We ran r2SCAN+rVV10 on RbPb2YCl8 [P2/m] and found that its electron effective mass m* is 0.81 m0.